LC-ωPBE-D3(BJ)/SMD//B3LYP-D4 run on Si–Ge bond cleavage in Si(OH)3-GeH3 (a cluster model of SiGe) by NH2O⁻ in aqueous solution, 3 further explicit waters, etchant at 1 mol/L, associative path (remark: this method missed its lab check; ωB97M-V's barriers for Ge and SiGe are far above those from measured etch rates) finished: free energy of activation ΔG_act (25 °C, max. rise from reactants or any prior minimum) = 45.8 kJ/mol, base-10 logarithm of the per-bond Eyring rate in s⁻¹ at 25 °C and an etchant concentration of 1 mol L⁻¹ = 4.8
ωB97M-V/SMD//B3LYP-D4 run on Si-Si bond-cleavage reaction of Si(OH)3-SiH2BH3⁻ with OH⁻ in aqueous medium (B-doped Si cluster model), 3 further explicit waters, etchant at 1 mol/L, an alternative to the lowest path found, associative path (remark: this method missed its lab check; continuum solvation is poor at so high a charge) finished: free energy of activation ΔG_act (25 °C, max. rise from reactants or any prior minimum) = 85.1 kJ/mol